When tetragonal molybdenum dioxide (MoO2) [I41/amd] is calculated with SevenNet-0 (machine-learned potential) (remark: doubtful: it includes the strain energy of another functional's geometry), the energy relative to the Fd-3m phase is -358.7 meV per atom. We ran DFT-LDA on hexagonal tin disulfide (SnS2) [P63/mmc] and found that its energy relative to the Fd-3m phase is 277.3 meV per atom.